Calculated properties

formula  symmetry  theory  DOS near EF (about ±0.2 eV) [states/eV per atom]  mean magnitude of the group velocity on the Fermi surface [10⁵ m/s]
TiTaC2  R-3m  r2SCAN  0.284  7.136